DFT results

Na2PbGeTe4 (I-42m)
functional: HSE06
theoretical electronic band gap: 0.86 eV

NaAlSnSe4 (I-4)
functional: GGA-PBEsol
theoretical electronic band gap: 2.06 eV

cubic ZnTe
functional: BLYP
theoretical electronic band gap: 0.70 eV
experiment: band gap 2.26 eV (cubic, 300 K)

FeNbO4 (Pnc2), on the lattice of ScNbO4
functional: HSE06
theoretical electronic band gap: 3.10 eV
experiment: unstrained FeNbO4 (phase not stated): band gap 2.05 eV (indirect, photoelectrolysis quantum efficiency)

MnGaGe (P4/nmm), +2.25% shear strain between [110] and [001]
functional: HSE06
theoretical electronic band gap: 0.00 eV

Ag2PSe4 (I-42m)
functional: HSE06
theoretical electronic band gap: 0.00 eV

ZnCd2C3N6 (C2/m), -1% biaxial strain in the (010) plane
functional: GGA-PBEsol
theoretical electronic band gap: 2.19 eV

Zr3Co2In3 (P-62m)
functional: HSE06
theoretical electronic band gap: 0.00 eV

Ag2TiF6 (P-31m)
functional: HSE06
theoretical electronic band gap: 4.60 eV

YVOSe2 (C2/m)
functional: GGA-PBEsol
theoretical electronic band gap: 0.00 eV

B2PSb (R3m), +4.5% biaxial strain in the (11-20) plane, other dimensions held
functional: r²SCAN
theoretical electronic band gap: 0.27 eV

monoclinic HfMo2O8 (C2/c), +3% uniaxial strain along [100]
functional: LMBJ
theoretical electronic band gap: 3.99 eV

ordered AgGaTe1.5S0.5 (C2)
functional: B1WC
theoretical electronic band gap: 1.29 eV

LaEu3Po4 (Pm-3m)
functional: r²SCAN
theoretical electronic band gap: 0.00 eV

Ga7P3As2Sb2 (R3m)
functional: HSE06
theoretical electronic band gap: 0.31 eV

BaZn2AlSi (Fmm2)
functional: r2SCAN+SOC
theoretical electronic band gap: 0.00 eV

Mg2As2O7 (C2/m), at 15 GPa
functional: PBEsol+SOC
theoretical electronic band gap: 4.16 eV

AgAu2AsS4 (I-42m)
functional: r²SCAN
theoretical electronic band gap: 0.00 eV

BaTa2O6 (P4/mmm)
functional: HSE06
theoretical electronic band gap: 3.67 eV
experiment: BaTa2O6 (orthorhombic): band gap 4.1 eV

Pb5SnS5Se (P3m1), +3.6% biaxial strain in the (0001) plane
functional: r²SCAN
remark: doubtful: the gap is so narrow that the bands may be crossed or inverted
theoretical electronic band gap: 0.14 eV

ZrNbMo (I4mm)
functional: HSE06
theoretical electronic band gap: 0.00 eV

GaTe (R-3m)
functional: MS2
theoretical electronic band gap: 0.48 eV
experiment: GaTe (layered, C2/m): band gap 1.8 eV (0 K)

Pd3Zn (Pm-3m), -1.5% biaxial strain in the (001) plane
functional: HSE12
theoretical electronic band gap: 0.00 eV

Na4GaI2Cl3 (Cm)
functional: HSE06
theoretical electronic band gap: 4.18 eV